First-principles data

r2SCAN shifted to the HSE06 gap predicts that Nb2Rh2InBi (No. 122) has a refractive index at long wavelengths of 4.60, an electronic permittivity of 21.2, a refractive index at 589 nm of 6.63, a birefringence at long wavelengths of 0.009, a birefringence at 589 nm of 0.238 and an onset of direct absorption at 1 per μm of 1.27 eV.